DFT results

Ba2Al2Te5 (space group Cmc21)
functional: r2SCAN
net magnetic moment: 0.00 μB/atom

In2ScS4 (space group #74)
functional: r2SCAN
net magnetic moment: 0.00 μB/atom

TaVS6 (space group P-1)
functional: r2SCAN
net magnetic moment: 0.00 μB/atom

Mo3VN4 (space group #187)
functional: r2SCAN
net magnetic moment: 0.00 μB/atom

V2LaLiO6 (space group #65)
functional: r2SCAN
net magnetic moment: 0.00 μB/atom

CuGaMoO5 (space group C2/m)
functional: r2SCAN
net magnetic moment: 0.00 μB/atom

BeGeW2Te6 (space group #1)
functional: r2SCAN+rVV10
net magnetic moment: 0.00 μB/atom

Ca3MgFe4Sn12 (space group P42/mmc)
functional: r2SCAN
net magnetic moment: 0.00 μB/atom

Mn3ReC (space group #221)
functional: r2SCAN
net magnetic moment: 0.00 μB/atom

NbO2 (space group P-1)
functional: r2SCANh
net magnetic moment: 0.00 μB/atom

Re10W2C7 (space group #166)
functional: r2SCAN
net magnetic moment: 0.00 μB/atom

VAu2N (space group C2/m)
functional: r2SCAN
net magnetic moment: 0.00 μB/atom

Zn2La2BN3 (space group #63)
functional: r2SCAN
net magnetic moment: 0.00 μB/atom

La2InAl (space group Fm-3m)
functional: r2SCAN
net magnetic moment: 0.00 μB/atom

TiCoYI7 (space group #12)
functional: r2SCAN+U+rVV10
remark: the magnetic order is undecided
net magnetic moment: 0.10 μB/atom

BAsF6 (space group P1)
functional: r2SCAN+rVV10
net magnetic moment: 0.00 μB/atom

Mn2FeNiB4 (space group Pmma)
functional: r2SCAN
remark: the magnetic order is undecided
net magnetic moment: 0.85 μB/atom

TaNb2O5 (space group P-1)
functional: r2SCAN
net magnetic moment: 0.00 μB/atom

La3BaO3 (space group #129)
functional: r2SCAN
remark: the magnetic order is undecided
net magnetic moment: 0.00 μB/atom

In2N (space group #122)
functional: r2SCAN
net magnetic moment: 0.00 μB/atom

Tc8Sr7O24 (space group #115)
functional: r2SCAN
net magnetic moment: 0.00 μB/atom

Au5La3Si2 (space group #11)
functional: r2SCAN
net magnetic moment: 0.00 μB/atom

MnNb2B4 (space group #71)
functional: r2SCAN
remark: the magnetic order is undecided
net magnetic moment: 0.00 μB/atom

MgMn2Rh2P4 (space group P21/m)
functional: r2SCAN
net magnetic moment: 0.00 μB/atom